[the study of a defect (r2SCAN, against HSE06's band edges)] aluminum tin oxide (Al2SnO5) [No. 63], Sn-site Ni (Ni_Sn): defect formation enthalpy at mid-gap EF under the growth conditions most favourable to the defect = 1.20 eV
[r2SCAN+rVV10, against HSE06's band edges] PdGeS3 [No. 12], Ge-site Ga (Ga_Ge): ionisation energy of the defect's deepest level with respect to the closer band edge = 0.36 eV, donor level below the CBM = 1.87 eV, dopant acceptor level above the VBM = 0.36 eV